cubic Cs₂CeI₆ in Fm3̄m, #225 by DFT-HSE06 => calculated minimum vertical band gap 1.905 eV
TaZn7 in Fm-3m, +1.5% uniaxial strain along [111] by PET-OMAD-S (machine-learned potential) => average volume per atom 14.6 Å³ per atom
monoclinic Sr₂AlNbO₆ (strontium aluminum niobate) in C2/m, #12 by DFT-HSE06 (remark: doubtful: it includes the strain energy of another functional's geometry) => heat of formation -3.10 eV per atom
monoclinic CO₂ (carbon dioxide) in C2/c, #15, under 1.5 GPa by rVV10 => electron effective mass m* 0.69 m_e
LaScSb in I4/mmm by PET-OMat-S (machine-learned potential) => heat of formation -0.88 eV per atom
monoclinic C₃H₉IGe in P2₁/m, #11, lattice fixed to that of C₃H₉ISn by HSE06+D3(BJ) => calculated band-gap energy 5.16 eV
orthorhombic CaPb₂Te₃ in Immm, #71 by DFT (LDA) => electron effective mass m* 0.16 m_e
orthorhombic Lu₂SSe₂ in Immm, #71 by PET-OMat-S (machine-learned potential) => average volume per atom 26.2 Å³ per atom